First-principles data

With vdW-DF-cx, we obtain for As₄IrRh₃Ti₄ (P4̄3m) a hole conductivity effective mass (directional harmonic mean) of 0.528 m0.